Q: What does PBE+U give for orthorhombic Ti₂ZrSr₃O₉ (Cmmm, #65)?
A: The effective mass of electrons is 0.63 mₑ.

Task: estimate the DFT-r2SCAN result for Pb2BiNbO6 (Amm2) (-3% biaxial strain in the (010) plane).
Answer: effective mass of electrons 0.64 mₑ

Task: estimate the DFT-PBE result for hexagonal ZrY₂N₂S₂ (P-6m2, #187).
Answer: effective mass of electrons 0.67 mₑ

Task: estimate the DFT-PBE result for Pb2HfTiO6 (P4mm) (remark: doubtful).
Answer: effective mass of electrons 1.07 mₑ

Task: estimate the rSCAN result for rhombohedral WMg₃O₆ (R-3, #148) (remark: doubtful).
Answer: effective mass of electrons 2.16 mₑ

Q: What does DFT-PBEsol give for alpha-SnSe (Pnma, #62) (+1.2% isotropic strain within the (100) plane)?
A: The effective mass of electrons is 0.16 mₑ.

Q: What does vdW-DF-C09 give for orthorhombic InBN₂ (Amm2, #38)?
A: The effective mass of electrons is 0.45 mₑ.

Q: What does DFT-PBEsol give for hexagonal GaInO₃ (-2% isotropic strain within the (0001) plane)?
A: The effective mass of electrons is 0.20 mₑ.

Task: estimate the DFT-PBE result for In2Al3P5 (Imm2).
Answer: effective mass of electrons 0.34 mₑ

Q: What does PBE+D3(BJ) give for hexagonal MgS (P6₃mc, #186) (+1% isotropic strain within the (0001) plane)?
A: The effective mass of electrons is 0.26 mₑ.

Task: estimate the DFT-PBE result for BaPbW2O8 (I-4).
Answer: effective mass of electrons 1.17 mₑ

Q: What does PW91 give for tetragonal ordered Al₀.₅In₀.₅N (P-4m2, #115)?
A: The effective mass of electrons is 0.15 mₑ.